First-principles data

- IrO2 [P42/mnm], B migration by the interstitial mechanism, at the highest saddle for diffusion along [001], B next to 4 O: r2SCAN meta-GGA shortest boron-oxygen distance 1.40 Å, separation of the boron atom from the closest ideal B-neighboring oxygen lattice site 1.63 Å, B jump distance 0.93 Å